{"formula": "bare Ru(0001)", "case": "reaction Ru(chd)(CO)3 → Ru(chd)(CO)2* + CO* (Ru(chd)(CO)3 = tricarbonyl(1,3-cyclohexadiene)ruthenium) at a full inhibitor layer of aniline (bound by aniline → C6H6N* + ½ H2; 1.9 per nm²), 1.57 nm² cell", "xc": "optB88-vdW//r2SCAN+rVV10", "remark": "not checked against measurements", "final-state energy with products adsorbed, relative to reactants at infinite separation [eV]": -3.73}
{"formula": "the gas-phase dissociative electron attachment e⁻ + CF3COMe → CH3C(O)CF2 + F⁻", "case": "parent molecule: 1,1,1-trifluoroacetone", "xc": "PBE0-D3(BJ)//ωB97X-D3(BJ)", "remark": "not checked against measurements", "thermodynamic threshold energy at 0 K [eV]": 1.50}
{"formula": "amorphous-phase InGaZnO4", "case": "O atom (bonded to 1 In and 2 Ga; 3.95 Å from the defect) at interstitial H (charge +1; as a hydroxyl; nearest metals Ga at 2.5 Å, In at 2.6 Å, In at 2.7 Å, In at 2.9 Å and Ga at 2.9 Å)", "xc": "LAK on r2SCAN geometries", "remark": "such values missed their lab check; a learned potential made the glass; includes a lasting rearrangement of the glass", "electric quadrupole coupling constant C_Q of the O-17 nucleus [MHz]": 4.17}
{"formula": "pristine, atomically flat Ir(310) surface of fcc Ir", "case": "primitive in-plane cell", "xc": "PBEsol + Boltzmann transport", "remark": "the same calculation in r2SCAN missed its lab check", "1 - p (0 for a specular surface)": 0.810, "Δρ·d per surface, thick-film limit, averaged over current directions [μΩ cm nm]": 5.96, "resistivity size-effect coefficient per surface, Δρ × t, thick-film limit, transport along [001] [μΩ cm nm]": 5.96, "resistivity size-effect coefficient per surface, Δρ × t, thick-film limit, transport along [1-30] [μΩ cm nm]": 5.97, "diffuse scattering fraction 1 - p before relaxation (0 for specular scattering)": 0.792, "Δρ·d per surface, thick-film limit, p = 0 [μΩ cm nm]": 7.36}
{"formula": "gaseous PtO", "case": "name: platinum monoxide", "xc": "B2GP-PLYP-D3(BJ)//ωB97X-D3(BJ)", "remark": "this method's mean absolute error is over its lab check's limit", "IP_ad [eV]": 10.12}
{"formula": "clean GaAs(001)-β2(2×4)", "case": "reaction AsH3(g) → AsH2* + H* (dissociative adsorption) at the two atoms of one dimer (bare As and bare As), the dimer is a top one, 2.55 nm² cell", "xc": "RPBE//r2SCAN+rVV10", "remark": "not checked against measurements; the adsorbed state is at another site", "adsorption energy before reaction (negative if bound) [eV]": -0.05}
{"formula": "gas-phase reaction GaH2(iBu) → GaH3 + Me2C=CH2", "xc": "ωB97M-V//PBE0-D3(BJ)", "remark": "not checked against measurements", "ΔrH(298 K) [kJ mol⁻¹]": 93.3, "reaction free energy at 298 K and 1 bar [kJ mol⁻¹]": 50, "reaction free energy at 500 K and 1 bar [kJ mol⁻¹]": 20, "reaction free energy at 700 K and 1 bar [kJ mol⁻¹]": -9}
{"formula": "gaseous AuF3⁺", "case": "doublet, cation of: gold trifluoride", "xc": "ωB97X-D3(BJ)", "minimum center–ligand bond length r(Au–F) [Å]": 1.825, "longest Au(center)–F(ligand) distance [Å]": 1.856, "narrowest F–Au–F angle [°]": 92, "largest fluorine–gold–fluorine bond angle [°]": 177}
{"formula": "second transition state in the aqueous cleavage of the Y-O bond of Y(OH)F(H2O)-OY(OH)2(H2O) (a cluster model of Y2O3) by H2O2 (keeping its O-O bond)", "case": "3 further explicit waters, etchant at 1 mol/L, a path on which the metal first binds the new group; at this point: Y-O breaks", "xc": "B3LYP-D4/C-PCM", "internuclear distance of the scissile Y–O bond to the leaving group [Å]": 3.257, "absolute value of the imaginary frequency [1/cm]": 98}
{"formula": "α-cristobalite SiO2(101) with 4.9 single silanols per nm²", "case": "band of the bend of OH bonded to Si (mixed with the bend of CH bonded to two C and Hf; the higher in wavenumber of 2 such; one mode per cell) at the reacting site after the step O-H* + Hf(MeCp)2Me(OMe) → O-Hf(MeCp)2(OMe)* + CH4, 1.6 nm² cell", "xc": "DFT (PBEsol)", "remark": "not checked against measurements; the product may have lower forms; rough, from few k-points", "sum of the two in-plane components of the infrared intensity per cell [km/mol]": 3.6}
{"formula": "single Cu adatom on Ta(1 ML, pseudomorphic)/W(110)", "xc": "transition-state theory on PBEsol with r2SCAN+rVV10's prefactor", "remark": "not checked against measurements; the added element's arrangement is assumed", "adatom hop rate per path along the easy diffusion direction at 25 °C [s⁻¹]": 8.9e+06, "adatom hop rate per path along the easy diffusion direction at 100 °C [s⁻¹]": 9.4e+07, "adatom hop rate per path along the easy diffusion direction at 250 °C [s⁻¹]": 1.4e+09, "adatom hop rate per path along the easy diffusion direction at 400 °C [s⁻¹]": 6.1e+09}
{"formula": "wurtzite GaN with 8.33% Zn and 8.33% Si on the cation sublattice", "case": "(0001) film, equibiaxial strain +2%, one SQS realization, cell contents Ga40Zn4Si4N48", "xc": "DFT (LDA)", "remark": "the same calculation in HSE06 missed its lab check", "calculated band gap (counting any defect levels) [eV]": 1.7}